Calculated properties

PET-OMat-S (machine-learned potential) predicts that CaNiSi$_2$ in No. 63 has a shear modulus (Hill average) of 48.66 GPa, a Young's modulus (Hill average) of 123.8 GPa, a Poisson's ratio (Hill average) of 0.273, a longitudinal speed of sound in a polycrystal of 6.399 km/s, a transverse speed of sound in a polycrystal of 3.578 km/s and an elastic Debye temperature of 461.9 K.